orthorhombic palladium monosilicide, Ag(Pd) defect, 1-in-16 replacement by rev-vdW-DF2 (remark: doubtful: it includes the strain energy of another functional's geometry) → ΔE_sub 1.9 eV
MoVSeTe3 (No. 156), Sb(Te) defect (site 1 of 3), 1-in-12 replacement by LDA (remark: doubtful: it includes the strain energy of another functional's geometry) → ΔE_sub 1.1 eV
RuIr (No. 166), Co(Ir) defect, 1-in-16 replacement by PBE → ΔE_sub 0.4 eV
ordered Sn0.5Ge0.25Si0.25O2 (No. 65), Ga(Ge) defect, 1-in-4 replacement by PBEsol → ΔE_sub 0.9 eV
Co3NiSi8 (Pmmm), Cu substituting for Co (site 1 of 2), 1 in 6 by PBE → ΔE_sub 1.7 eV
3R-silver indium oxide, Cl(O) defect, 1-in-14 replacement by PBEsol → ΔE_sub 2.0 eV
Hf2Si3C5 (No. 156), P(C) defect (site 5 of 5), 1-in-15 replacement by PBEsol → ΔE_sub -0.1 eV
ordered Mg0.5Zn0.5O (No. 156), Ga(Zn) defect (site 2 of 2), 1-in-8 replacement by MACE-MPA-0+D3(BJ) (machine-learned potential) → ΔE_sub -0.2 eV
C40 molybdenum disilicide, Zr(Mo) defect, 1-in-9 replacement by revTPSS (remark: doubtful: it includes the strain energy of another functional's geometry) → ΔE_sub 0.3 eV
InGa2Al3P6 (No. 8), Sn(Ga) defect, 1-in-6 replacement by PET-OMat-S (machine-learned potential) → ΔE_sub 1.0 eV
ScIn3O6 (No. 146), Sn(Sc) defect, 1-in-4 replacement by MACE-MPA-0 (machine-learned potential) → ΔE_sub 4.7 eV
diamond (carbon), N(C) defect, 1-in-54 replacement by MACE-MPA-0 (machine-learned potential) → ΔE_sub 1.2 eV
KAg2SbS4 (No. 121), Cd(Ag) defect, 1-in-8 replacement by MACE-MPA-0 (machine-learned potential) → ΔE_sub -0.6 eV
fluorite-type lutetium dihydride (No. 225), Y(Lu) defect, 1-in-8 replacement by r2SCAN → ΔE_sub -0.1 eV
Mo (Im-3m), W substituting for Mo, 1 in 32 by PET-OMat-S (machine-learned potential) → ΔE_sub 0.0 eV
ordered LiTa0.5Nb0.5O3 (No. 146), Zn(Li) defect (site 1 of 2), 1-in-8 replacement by PBEsol (remark: doubtful: it includes the strain energy of another functional's geometry) → ΔE_sub 2.8 eV